Computed values

formula & case & method & remark & result \\
\hline
fluorinated monoclinic ZrO2(-111), with 18.0 F per nm² & reaction Zr* + 4 F* + 4 SiCl4(g) → Zr vacancy + ZrCl4(g) + 4 SiFCl3(g) at a top Zr atom (originally bonded to already come out onto the surface, 6.4 Å from its site, and has 6 F), in a rebuilt form of the surface, 1.33 nm² cell & r2SCAN+rVV10 & this method missed its lab check on which materials etch; the surface has many rebuilt forms, and lower ones may exist; the surface is metastable, as it has a lower form & overall reaction energy per atom removed 1.14 eV \\
the gas-phase dissociation GeH2(vinyl) → GeH(vinyl) + H & - & PBE0-D3(BJ)//ωB97X-D3(BJ) & not checked against measurements & bond dissociation energy at 0 K 2.33 eV \\
[NbOCl(OH)₂(H₂O)₂](aq) & singlet state, distorted octahedral geometry & B3LYP-D4/C-PCM with no outer waters & - & bond length from Nb to Cl 2.481 Å; bond length from Nb to oxo 1.726 Å; shortest bond length from Nb to hydroxide 1.928 Å; longest bond length from Nb to hydroxide 1.944 Å; shortest bond length from Nb to water 2.284 Å; longest bond length from Nb to water 2.429 Å \\
substitutional nitrogen on the sulfur sublattice of an unsupported 2H-MoS$_2$ monolayer at 4% tensile biaxial strain & - & HSE06 & - & most stable charge with Fermi level in mid gap 0.00 e; highest stable charge 0.00 e; lowest stable charge -1 e \\
the gas-phase reaction AlH2Me → AlH2 + Me & - & a collision-limit estimate on ωB97M(2)//PBE0-D3(BJ) & not checked against measurements & log10 of an upper bound on the high-pressure rate constant in s⁻¹ (200 °C) -20.8; log10 of an upper bound on the high-pressure rate constant in s⁻¹ (300 °C) -14.1; log10 of an upper bound on the high-pressure rate constant in s⁻¹ (400 °C) -9.4 \\
amorphous gallium zinc oxide (Ga:Zn = 5:1 in atomic ratio) with interstitial oxygen & at a site where it rests at charge 0 as a peroxide ion, with O bonded to Ga at 1.87 Å, and O bonded to Ga at 1.87 Å, Ga at 2.11 Å, Fermi level at the conduction band minimum, against ½O2 & HISS & a learned potential made the glass; not checked against measurements, and a related check on crystals missed; one site in one model; includes a lasting rearrangement of the glass & formation energy (charge -2) -3.24 eV \\
In$_2$O$_3$ in the amorphous state & O atom (neighbours In at 2.13 Å (which has 5 O), In at 2.24 Å (5 O), In at 2.29 Å (5 O), In at 2.52 Å (6 O); 2.71 Å from the defect) at an O vacancy (charge +2; the missing O was bonded to 3 In; nearest metals In at 2.2 Å, In at 2.4 Å, In at 2.6 Å, In at 3.2 Å and In at 3.6 Å) & r2SCAN with half a core hole & such values missed their lab check; a learned potential made the glass & shift of the onset of the O K-edge absorption (relative to the same atom without the defect) 0.06 eV; shift of the centroid of the O K-edge absorption (relative to the same atom without the defect) 0.10 eV \\
β-Si$_3$N$_4$(0001) with 6.0 OH and 6.0 NH per nm², in which F has replaced 0.7 OH per nm² & reaction OH(surface) + HF(g) → F(surface) + H2O(g), periodic surface cell, 1.50 nm² in area & rev-vdW-DF2//r2SCAN+rVV10 & not checked against measurements; the starting surface has a lower form & mean reaction energy (from zero up to this coverage) -0.30 eV \\